r2SCAN+rVV10 predicts that Fe (100) on a CaAl4O7 (100) substrate (remark: this method failed a lab check: work of separation) has a work of separation of 1.09 J/m².
r2SCAN+rVV10 gives a Cd (0001)/molybdenum disilicide-structured MoSi2 (001) stack a work of separation of 1.48 J/m², a work of adhesion (at most twice the metal's surface energy) of 0.92 J/m², a contact angle of 0 degrees and a spacing of 2.56 Å.
r2SCAN+rVV10 gives F-43m AlSb(110) on I-42d AgGaTe2(110), fit 3 a work of separation of 0.57 J/m², a shortest distance across of 2.42 Å and an interface dipole of 0.00 eV.
r2SCAN+rVV10 gives an Ir (001)/Pt-terminated delafossite-structured PtCoO2 (0001) stack a work of separation of 6.03 J/m², a work of adhesion (at most twice the metal's surface energy) of 6.03 J/m², a contact angle of 46 degrees and a spacing of 2.20 Å.